Calculations on substitutional B on Si site 3 (4 Ti and 2 Si neighbors) in layer 1 of the a-Ti₀.₅₀Si₀.₅₀/Si interface (sample 7) with HSE06 (VASP, unrelaxed, k points: 2) yield a segregation energy with respect to a bulk site of -0.69 eV and a ΔΦBn of 0.110 eV.